Calculations on SnGeO4 (Pmmm) with PBEsol+D3(BJ) yield a ΔEf of -1.64 eV atom⁻¹.
Calculations on trigonal Cu3Li2NaCl6 (#157) with DFT (r2SCAN) (remark: doubtful: it includes the strain energy of another functional's geometry) yield a ΔEf of -1.29 eV atom⁻¹.